formula & space group & system & method & remark & result \\
\hline
CaAgGe2 & P21/m & (010) surface, 8.5 Å film & vdW-DF2 & doubtful: it includes the strain energy of another functional's geometry & surface energy 0.52 J/m² \\
WCr2 & Fd-3m & Ni substituting for Cr, 1 in 16 & PBEsol & - & substitution energy -0.20 eV \\
Ga2Si2O7 & P21/c & (010) surface, 14.1 Å film & HSEsol & - & ionization energy 8.97 eV \\
Y3Sc3In2N8 & Pm, No. 6 & In-site Ge (site 1 of 2), substituted fraction x = 1/4 & r²SCAN+rVV10 & doubtful: the moment doesn't fit the electron count, so bands are partly filled on this k-mesh & net spin moment of the cell 0.875 μB; largest spin moment on one atom 0.176 μB \\